With PBEsol, we obtain for MgAl2ZrO6 (space group P-3m1) a ΔHf of -3.0 eV atom⁻¹. Calculations on cubic SrPt4Sn (space group No. 216) with BEEF-vdW yield a ΔHf of -0.6 eV atom⁻¹. Calculations on monoclinic RbZn2I5 (space group No. 5) with HSE06 yield an average volume per atom of 44 A^3/atom. With rVV10, we obtain for C10H7P3 (space group P-1) a lowest ω_opt(Γ) (< 0 if imaginary) of 32.33 cm⁻¹. Calculations on tetragonal Co4Au5In (space group No. 123) with r²SCAN (remark: doubtful: it relaxed to a cell whose proportions differ from the given one's by over 8%) yield a ΔHf of 0.2 eV atom⁻¹. With BEEF-vdW, we obtain for rhombohedral Ba2SBr2 (space group No. 166) a computed bandgap of 3.5 eV. With PBEsol, we obtain for Sc6TeO4 (space group C2/m) a Debye temperature from elastic wave velocities of 422.8 K. With PBEsol, we obtain for MgYAg2 (space group P63/mmc) a ΔHf of -0.3 eV atom⁻¹.